Computed values

Within PBEsol ΔSCF on r2SCAN+rVV10 geometries, a surface Ti atom (bonded to 8 Si, and to N of the adsorbate; 0.2 Å above the adsorbate-free surface's top heavy atom; one of 2 alike) beside intact adsorbed ZrCp(NMe2)3 on clean (001) face of TiSi2 in the C54 structure (coverage 0.64 per nm²) (remark: its lab check passed, but had no case like this; the thin slab distorts; the surface is metastable, as it has a lower form; at best metastable, as a reacted form is lower) is found to have a core-level Ti 2p3/2 binding-energy shift (relative to the substrate's own line) of 0.72 eV.
A surface Ti atom (bonded to 5 O, and to Cl of the adsorbate; 0.8 Å below the adsorbate-free surface's top heavy atom; one of 3 alike) beside intact adsorbed HfCl4 on bare TiO2 anatase (101) surface (coverage 0.86 per nm²) was studied in r2SCAN ΔSCF on r2SCAN+rVV10 geometries (remark: its lab check passed, but had no case like this; less sure, as electrons probably drifted into a level that the hole pulls down; less sure for a transition metal in a compound), where its core-level Ti 2p3/2 binding-energy shift (relative to the substrate's own line) equals -0.02 eV and its final-state (screening) part of the Ti 2p3/2 shift (relative to the substrate's own line) equals -0.01 eV.
A surface Ti atom (bonded to 5 N, and to Cl of the adsorbate; level with the adsorbate-free surface's top heavy atom; one of 2 alike) beside the adsorbed product of the step TiCl4 → TiCl3* + Cl* on pristine TiN(100) (coverage 0.86 per nm²) was studied in RPBE ΔSCF on r2SCAN+rVV10 geometries (remark: its lab check passed, but had no case like this; not fully relaxed in its magnetic state; the product may have lower forms), where its core-level Ti 2p3/2 binding-energy shift (relative to the substrate's own line) equals 0.09 eV.